According to r2SCAN, BaPd4In4 in I4/m has a R at λ = 450 nm of 48 %, a R at λ = 550 nm of 42 %, a R at λ = 633 nm of 56 % and a R at λ = 650 nm of 58 %.
At the r²SCAN+rVV10 level, Ba2ScInSe5 in Cmc2_1, no. 36 shows a conduction-band density-of-states effective mass of 0.52 mₑ, a conduction band effective density of states Nc at room temperature of 9.5e+18 per cm³, a splitting between the lowest and second-lowest conduction bands of 0.14 eV, an effective mass of a hole (m*h) of 1.3 mₑ, a valence band DOS mass of 1.5 mₑ and a Nv at room temperature of 4.8e+19 per cm³.
At the r²SCAN+rVV10 level, Ga2TeSeS in Cc, no. 9 shows a shortest Ga–S bond length of 2.34 Å, a shortest Ga–Se bond length of 2.44 Å and a shortest Ga–Te bond length of 2.53 Å.
At the r2SCAN level, SrGeN2 in P2_1/c, no. 14 shows an effective electron mass at 8° to the ab-plane normal of 0.30 mₑ, an electron effective mass me* at 8° from a of 0.33 mₑ and an electron effective mass along b of 0.36 mₑ.
At the r²SCAN+rVV10 level, AlReCl8 in Cmcm, no. 63 shows a main component Vzz of the EFG tensor at Al of -2.80 ×10²¹ V/m², an EFG asymmetry (Al) of 0.99, an absolute value of eQV_zz/h at the aluminum nucleus of 9.93 MHz, a frequency of the uppermost Al NQR line of 2.63 MHz, a main component Vzz of the EFG tensor at Re of 24.1 ×10²¹ V/m² and an EFG asymmetry (Re) of 0.12.
At the r2SCAN level, Ca2RhCu in P21/m shows an enthalpy of formation of -0.27 eV/atom.
According to r²SCAN+rVV10 shifted to the HSE06 gap, Hg2TeO4 in C2/c, no. 15 has a long-wavelength refractive index of 2.22, a clamped-ion dielectric permittivity ε(∞) of 4.95, a n at 589 nm of 2.35, a long-wavelength birefringence of 0.432, a birefringence (λ = 589 nm) of 0.526 and a threshold energy for direct absorption of 1 per micrometer of 2.76 eV.
According to r2SCAN, Ba3In2Ga4 in P3m1, no. 156 has a gallium 4s occupation number per atom of 1.2, a barycentre of the filled part of the Ga 4s band referenced to the Fermi energy of -6.12 eV, a gallium 4p occupation number per atom of 2.5 and a barycentre of the filled part of the Ga 4p band referenced to the Fermi energy of -1.97 eV.
At the r2SCAN level, YMnInS3 in Cmcm, no. 63 shows a mean local plus induced spin moment per Mn atom of 4.88 Bohr magnetons.
At the r2SCAN level, Sr2CaSn5 in Cmcm, no. 63 shows a cell volume per atom of 30.5 A^3/atom.
According to r²SCAN + SOC, KScBr4 in C2/c, no. 15 has a r²SCAN bandgap including SOC of 3.16 eV.
At the r2SCAN level, LaCeAg2O2Se2 in P4mm shows an effective hole mass parallel to the ab plane of 46 mₑ.
According to r²SCAN+U+rVV10, hexagonal RbMnCl3 in P63/mmc has an enthalpy of formation of -1.93 eV/atom. As measured, RbMnCl3 (P63/mmc) has a formation enthalpy of -224.7 kcal/mol (hexagonal, hexagonal BaTiO3 type, 298 K, solution calorimetry).
According to r2SCAN, Pd3In2As in Cmcm, no. 63 has a PDOS(EF) of palladium 4d orbitals per eV per atom of Pd of 0.36, a PDOS(EF) of indium 5s orbitals per eV per atom of In of 0.078, a PDOS(EF) of indium 5p orbitals per eV per atom of In of 0.44, a PDOS(EF) of arsenic 4s orbitals per eV per atom of As of 0.043 and a PDOS(EF) of arsenic 4p orbitals per eV per atom of As of 0.56.
At the r2SCAN level, Sr2Co12P7 in P-6 shows a bare plasma frequency ωpl of 1.55 eV, a root mean square (RMS) electron velocity on the Fermi surface of 2.07 ×10⁵ m/s, an electrical resistivity times electron MFP of 46.2 ×10⁻¹⁶ Ω m², a lowest Drude plasma frequency of 0.97 eV, a maximum plasma frequency of 2.32 eV and a ρ × λ (best axis) of 22.5 ×10⁻¹⁶ Ω m².
According to r²SCAN+rVV10, pyridine iodine monochloride (C5H5NICl) in P2_1/m, no. 11 has a conduction-band density-of-states effective mass of 6.9 mₑ, a conduction band effective density of states Nc at room temperature of 4.5e+20 per cm³, a splitting between the lowest and second-lowest conduction bands of 0.00 eV, an effective mass of a hole (m*h) of 6.6 mₑ, a valence band DOS mass of 7.4 mₑ and a Nv at room temperature of 5e+20 per cm³.